DFT results

| Compound | Space group | Case | lab value | Functional | Remark | Result |
|---|---|---|---|---|---|---|
| TaB₂ | No. 59 | on the lattice of WB2 | unstrained TaB2 (phase not stated): band gap 0 eV (metallic, no gap) | r2SCAN meta-GGA | - | computed band gap 0.00 eV |
| SnPtS₄ | No. 164 | +4.5% uniaxial strain along [1-100] | - | rev-vdW-DF2 | - | computed band gap 0.22 eV |
| InAl₂BP₄ | No. 160 | at 16 GPa | - | DFT (PBEsol) | - | lattice constant a 3.545 Å; lattice constant c 36.87 Å; density 3.768 g/cm³; mean distance to the nearest neighbour 2.154 Å; shortest distance from In to its first shell of neighbours 2.376 Å; longest distance from In to its first shell of neighbours 2.407 Å |
| Cs2LiAlCl6 | Fm-3m | - | - | WC | - | volume 24.9 Å³ per atom |
| K₂CaGeO₄ | No. 82 | - | - | r2SCAN meta-GGA | - | lowest optical phonon at the zone centre (negative if imaginary) 65.45 cm⁻¹; mean electronic relative permittivity 2.688; long-wavelength refractive index (mean over directions) 1.640; birefringence (extraordinary less ordinary index) -0.020 |
| CdCu6Si | P-6m2 | - | - | DFT (PBEsol) | - | lowest optical phonon at the zone centre (negative if imaginary) 75.94 cm⁻¹; resistivity from phonons at 300 K (in the basal plane) 10.52 μΩ cm; resistivity from phonons at 300 K (along c) 6.335 μΩ cm; electron-phonon coupling constant λ 0.339; electrons' mean free path at 300 K 11.84 nm |
| LaZn₂Ge₂ | No. 164 | - | - | MACE-MPA-0 (machine-learned potential) | - | lowest optical phonon at the zone centre (negative if imaginary) 47.33 cm⁻¹ |
| Si₄C₃Ge | No. 215 | at 1.5 GPa | - | HSE06 hybrid DFT | - | computed band gap 0.00 eV |
| Cr₄N | No. 65 | - | - | HSE06 hybrid DFT | doubtful: it relaxed to a cell whose proportions differ from the given one's by over 8% | computed band gap 0.00 eV |
| B2 LaIn | - | - | - | DFT (PBEsol) | - | volume 29.5 Å³ per atom |
| NaCl-type InTe | - | +1.5% shear strain between [001] and [110] | - | MS1 | - | density of states within about 0.2 eV of the Fermi level 0.456 states/eV per atom; mean Fermi velocity 10.23 10⁵ m/s; energy relative to the unstrained cell 0.436 meV/atom; shear stress 0.265 GPa |
| La2CoIrGe2 | P-4m2 | - | - | BEEF-vdW | - | density of states within about 0.4 eV of the Fermi level 0.726 states/eV per atom; spin polarisation near the Fermi level 14.20 %; largest spin moment on one atom 0.747 μB |